{"compound": "low-density amorphous InGaZnO₄ (5.53 g/cm³)", "system": "In atom (bonded to 6 O; 3.59 Å from the defect) at interstitial H (charge -1; as H on metal; nearest metals Zn at 1.8 Å, In at 1.9 Å, Ga at 2.6 Å, Zn at 2.7 Å and Ga at 3.4 Å)", "method": "r2SCAN", "remark": "not checked against measurements; a learned potential made the glass; usually not the lowest form at this charge; without the cell's charged background, about 0.2 eV higher per unit of positive charge; with the core hole its sign may differ", "initial-state In 1s binding energy relative to the average for indium in the defect-free film [eV]": 0.13, "initial-state chemical shift of the In 1s XPS binding energy from the same atom's defect-free value [eV]": 0.18}